Computed values

HSE06 gives NiAs-type barium monoxide a calculated Eg (direct) of 3.874 eV and a median optical transition energy E_med of 9.185 eV. In experiments on BaO (NaCl type, Fm-3m), the smallest direct gap is 3.98 eV (single crystal, 2 K, direct gap at X point).

r²SCAN+D3(BJ) predicts that C8H4As2 (space group P21/c, no. 14) (at 4 GPa) has a volume per atom of 12 Å³ per atom.

r2SCAN predicts that AgPd2Zn (space group Fm-3m) (on the lattice of MgPd2Zn) has a DOS within ~0.2 eV of EF of 0.185 states/eV per atom and a ⟨vF⟩ of 9.741 10⁵ m/s.

rVV10 predicts that Ni2Se (space group Cmcm) has a volume per atom of 16 Å³ per atom.